- Ir(111) with a quarter monolayer of O adsorbed at fcc hollows in a (2×2) pattern, surface Ir atom (bonded to O and 9 Ir, and to C of the adsorbate; 1.0 Å below the adsorbate-free surface's top heavy atom) beside the adsorbed product of the step Ru(EtCp)2 → Ru(EtCp)* + EtCp*, areal coverage of 0.98 per square nanometer: r2SCAN ΔSCF on r2SCAN+rVV10 geometries (remark: its lab check passed, but had no case like this; the product may have lower forms) BE(Ir 4f7/2) relative to the Fermi edge with single-line experimental calibration 60.77 eV, EB(Ir 4f7/2) − EB(substrate Ir 4f7/2) -0.04 eV, initial-state component of the Ir 4f7/2 binding energy shift with respect to the substrate line -0.15 eV, ΔBE_final(Ir 4f7/2) vs. substrate peak 0.11 eV
- shorted capacitor of polar (Pca21) ZrO2 (001) on Ti-ended TiN(111) and under Mo(110), 8 cation planes thick, rock-salt TiN and bcc Mo strained to fit the film, abrupt single-domain model, polarization counted from cubic fluorite, polarized toward the top interface: PBEsol on r2SCAN+rVV10 geometries (remark: the same calculation in HSE06 missed its lab check) electron barrier Φe at the interface with negative bound polarization charge 0.73 eV, conduction-band offset from the electrode Fermi level (P toward the interface) 1.29 eV, hole barrier height for polarization directed away from the interface 3.13 eV, Φp (P pointing toward the interface) 2.56 eV
- gas-phase reaction GeH2(NH2)2 + NH3 → GeH(NH2)3 + H2: ωB97X-D3(BJ) distance between the Ge and H atoms of the reacting bond in the first reactant 1.55 Å, first-reactant Mayer bond order for the Ge–H bond that undergoes reaction 0.93, Hirshfeld charge of Ge in the first reactant 0.40 e, reacting H-N bond distance in reactant 2 1.01 Å, second-reactant Mayer bond order for the H–N bond that undergoes reaction 1.00
- reaction CH* → C* + H* on Al-terminated Al3Ti(110) precovered with 10.7 C per nm², surface cell area 1.4 nm²: RPBE//rev-vdW-DF2 (remark: the layer has a lower arrangement that the search missed; the surface itself rearranges; counts from the reactant's rearranged layer; may include a further rebuilding of the surface) transition-state destabilization relative to the clean surface, both energies referenced to the gas (positive = less stable) -0.23 eV